[r2SCAN] Ba2Nb5O9 (P4/mmm), Rb substituting for Ba, 1 in 4: substitution energy = 1.87 eV
[AM05] trigonal Ca3AuSn3Ge2 (P31m), Sc substitutional on Ca (Sc(Ca)), 1 in 9 (remark: doubtful: it includes the strain energy of another functional's geometry): substitution energy = 0.47 eV
[r2SCAN+rVV10] NaIn2GaF6 (Fm-3m), Al substituting for Ga, 1 in 4: substitution energy = -3.65 eV
[MACE-MPA-0 (machine-learned potential)] delafossite ScCuO2 (R-3m, no. 166), substitutional boron impurity at the copper site, 1/13 substitution: substitution energy = -0.95 eV
[SevenNet-0 (machine-learned potential)] Na5Li3 (Im-3m), Bi substituting for Na (next to 8 Na), 1 in 20: substitution energy = -1.49 eV
[r2SCAN+rVV10] rhombohedral In7Te10 (R32), Ni substitutional on In (Ni(In)) (site 1 of 3), 1 in 14 (remark: doubtful: it includes the strain energy of another functional's geometry): substitution energy = 1.88 eV
[PBEsol] trigonal Ca3Cu2Ni2As4 (P-3m1), Hf substitutional on Ca (Hf(Ca)) (next to 6 As and 6 Cu), 1 in 9: substitution energy = 1.31 eV
[PBEsol] tetragonal Ta2Si (I4/mcm), Ti substitutional on Si (Ti(Si)), 1 in 8: substitution energy = 3.10 eV